strontium titanium oxide SrTiO₃ [R3m, no. 160] by DFT (PBEsol) → D_calc 5.144 g/cm^3, average distance from each atom to its closest neighbor 2.071 Å, a 5.511 Å, c lattice constant 6.755 Å, Sr-site bond length averaged over the 12 nearest neighbours 2.757 Å; vs lab value: SrTiO3 (Pm-3m): density 5.13 g/cm³ (specific gravity)
ordered Ba₀.₈₇₅Ca₀.₁₂₅SnO₃ [Pm-3m, no. 221] by rigid-ion Morse (force field) → lowest zone-center optical phonon frequency (negative if imaginary) 36.12 cm^-1
Na2H2OTe [Pm] by DFT (PBEsol) → enthalpy of formation -0.85 eV atom⁻¹
sodium vanadium oxide Na₃VO₄ [I-42m, no. 121] by DFT (PBE) → volume 15.3 Å³/atom
lithium lead silicide Li₂PbSi [P6₃/mmc, no. 194] by DFT (r2SCAN) → enthalpy of formation 0.09 eV atom⁻¹
O1 Sb4 Se4 Te1 [Cm, no. 8], ε_biax = -0.5% in the (100) plane by PBE+D3(BJ) → a 19.81 Å, unit cell dimension b 3.948 Å, c lattice constant 6.773 Å, D_calc 5.991 g/cm^3, average distance from each atom to its closest neighbor 2.637 Å, shortest Te nearest-neighbour distance 2.934 Å
Ag3Cu2NiSn2 [Pmm2], -2.25% biaxial strain in the (001) plane, other dimensions held by DFT (r2SCAN) (remark: doubtful) → longest Cu bond length in the first coordination shell 3.037 Å
magnesium zinc sulfide Mg₅ZnS₆ [P4/mmm, no. 123] by DFT (r2SCAN) → volume 17.4 Å³/atom